Simulation summary

- SeS (space group C2): r2SCAN formation energy from the elements 0.03 eV per atom
- RhBe3 (space group P63/mmc), no spin: r2SCAN mean atomic volume 9.3 Å3/atom